When the ligand transfer F* + SiCl4 → Cl* + SiFCl3, which hands Cl to a top Si atom (originally bonded to 3 O and 1 F) on am-SiO2 with 4.1 F per nm² of surface (1.45 nm² cell) is calculated with RPBE//r2SCAN+rVV10 (remark: r2SCAN+rVV10 missed its lab check on barriers; one patch of a glass that a learned potential made), the activation barrier (from the adsorbed state) is 2.03 eV, the transition-state energy (relative to the separated reactants) is 2.43 eV, the reverse barrier (from the adsorbed products) is 0.72 eV and the overall barrier (largest rise from any state to a later one, desorption included) is 2.43 eV.
We ran HSE06-D3(BJ)//r2SCAN+rVV10 on the reaction GeH2* → Ge* + H2(g) (elimination from an adsorbed fragment; the group's H leaves with one of its own H atoms) bridging neighbouring atoms of two dimers in one row (Si and Si) on Si(001) 2×1 surface without co-adsorbates (2.36 nm² cell) (remark: not checked against measurements; a state with two lone dangling bonds may have a lower, spin-polarized form) and found that its activation barrier is 1.81 eV and its reverse barrier (from the adsorbed products) is 0.62 eV.